Calculated properties

Si: the Si(001) surface with 1 Br, 1 Cl and 2 H added, structure d29f7f was studied in r²SCAN, where its net change in energy since the start equals -1.72 eV.
tetragonal Cs2CaH2F2 (I4/mmm) was studied in HSE, where its computed direct band gap equals 5.34 eV.
Within r²SCAN, a (411) slab of alpha-pentatantalum trisilicide is found to have a WF of 4.13 eV.
Within r2SCAN+rVV10, a (01-11) slab of trigonal ZrCu2P2 (P-3m1) is found to have a WF of 4.27 eV.
tetragonal LaRu2Ge2 (I4/mmm) was studied in r²SCAN, where its mass density equals 8.58 g/cm3, its energy relative to competing phases equals -129 meV per atom, its atomisation energy per atom equals 5.59 eV atom⁻¹ and its DOS at the Fermi level equals 0.38 per eV per atom.
1T-MnO2 (P-3m1) was studied in r2SCAN+U, where its E_form equals -1.78 eV atom⁻¹. In the lab, MnO2 (pyrolusite, P42/mnm) shows a formation enthalpy of -1.795 eV/atom (298 K).
Within r²SCAN, Ba3AgSbO6 (R-3c) is found to have a mass density of 6.61 g/cm3, an energy relative to competing phases of -23 meV per atom and an atomisation energy per atom of 4.88 eV atom⁻¹.
Within r2SCAN+rVV10, a (11-20) slab of hexagonal YHTe (P-6m2) is found to have an ionization energy of 5.13 eV.